Simulation summary

When TiW2VO8 (Cm) is calculated with r²SCAN (remark: doubtful: it includes the strain energy of another functional's geometry), the mixing energy relative to Ti3VO8 and W3VO8 in the Cm structure is -69.46 meV per atom.